Simulation summary

Task: estimate the r2SCAN result for Ag2Nb4O11 (Cc).
Answer: elastic constant (C11) 172 GPa, elastic constant (C12) 141 GPa, elastic constant (C13) 94.7 GPa, elastic constant (C22) 308 GPa, elastic constant (C23) 93.8 GPa and elastic constant (C33) 240 GPa

Q: What does r2SCAN give for VFeNiRh (Pmmm)?
A: The elastic constant (C44) is 154 GPa, the elastic constant (C55) is 174 GPa and the elastic constant (C66) is 136 GPa.

Q: What does r2SCAN+rVV10 give for NiCo₃Se₈ (C2/m)?
A: The elastic constant (C44) is 31.1 GPa, the elastic constant (C55) is 15.0 GPa, the elastic constant (C66) is 15.4 GPa, the elastic constant (C15) is -0.5 GPa, the elastic constant (C25) is 9.5 GPa and the elastic constant (C35) is -10.6 GPa.

Q: What does r2SCAN+rVV10 give for AgSb (Cmcm)?
A: The elastic constant (C11) is 147 GPa, the elastic constant (C12) is 40.7 GPa, the elastic constant (C13) is 57.1 GPa, the elastic constant (C22) is 99.3 GPa, the elastic constant (C23) is 59.9 GPa and the elastic constant (C33) is 100 GPa.